Simulation summary

## gaseous Ti(NEtMe)3, name: tris(ethylmethylamido)titanium
binary-encounter-Bethe (BEB) theory on G0W0 levels//ωB97X-D3(BJ) results
remark: not checked against measurements
electron-impact ionization rate coefficient (Maxwellian electrons, kT = 2 eV): 1.9e-15 m³/s
electron-impact ionization rate coefficient (Maxwellian electrons, kT = 3 eV): 1.1e-14 m³/s
electron-impact ionization rate coefficient (Maxwellian electrons, kT = 5 eV): 6.2e-14 m³/s
electron-impact ionization rate coefficient (Maxwellian electrons, kT = 10 eV): 2.9e-13 m³/s

## gaseous HfMe(NMe2), name: (dimethylamido)(methyl)hafnium
binary-encounter-Bethe (BEB) theory on G0W0 levels//ωB97X-D3(BJ) results
remark: not checked against measurements; the spin-orbit correction may lower a closed shell slightly too much
electron-impact ionization rate coefficient (Maxwellian electrons, kT = 2 eV): 2.7e-15 m³/s
electron-impact ionization rate coefficient (Maxwellian electrons, kT = 3 eV): 1.2e-14 m³/s
electron-impact ionization rate coefficient (Maxwellian electrons, kT = 5 eV): 4.6e-14 m³/s
electron-impact ionization rate coefficient (Maxwellian electrons, kT = 10 eV): 1.7e-13 m³/s

## gaseous NbBr, name: niobium monobromide
binary-encounter-Bethe (BEB) theory on Hartree-Fock orbitals with an ωB97M-V threshold results
remark: not checked against measurements
electron-impact ionization rate coefficient (Maxwellian electrons, kT = 2 eV): 1.1e-15 m³/s

## gaseous SiO2, name: silicon dioxide
binary-encounter-Bethe (BEB) theory on G0W0 levels//ωB97X-D3(BJ) results
remark: not checked against measurements
electron-impact ionization rate coefficient (Maxwellian electrons, kT = 2 eV): 4.8e-17 m³/s
electron-impact ionization rate coefficient (Maxwellian electrons, kT = 3 eV): 6e-16 m³/s
electron-impact ionization rate coefficient (Maxwellian electrons, kT = 5 eV): 5.3e-15 m³/s
electron-impact ionization rate coefficient (Maxwellian electrons, kT = 10 eV): 3.3e-14 m³/s